crystal & symmetry & system & method & heat of formation [eV atom⁻¹] \\
\hline
orthorhombic CsKTlGaPb$_2$ & #25 & 1/1 superlattice & DFT-PBEsol & -0.12 \\
tetragonal MgAs$_2$ & #98 & - & DFT-PBEsol & -0.30 \\